DFT results

tetragonal SnFe2BaO6 (space group #123), P = 1.5 GPa by r²SCAN -> electronic density of states near the Fermi level (within about 0.2 eV) 0.346 states/eV per atom, spin polarization near the Fermi level 19.23 %, largest local spin magnetic moment μ_spin 3.204 μB
ordered Hf0.5Ti0.5SeTe, 2D slab, isotropic in-plane strain of +1% by GGA-PBEsol (remark: doubtful) -> electronic density of states near the Fermi level (within about 0.2 eV) 0.316 states/eV per atom